First-principles data

* tetragonal (P42/nmc) ZrO2:Sc with Sc at a cation-site fraction of 12.5% and compensating V_O at an O-site fraction of 3.12%, on a (111) polar-phase template at -2% epitaxial strain, in its own energetically favored orientation, one Zr28Sc4O62 quasirandom configuration: HSE06 on r²SCAN+rVV10 geometries (remark: the same calculation in r2SCAN+rVV10 missed its lab check) energy relative to the antipolar Pbca film -30.3 meV per formula unit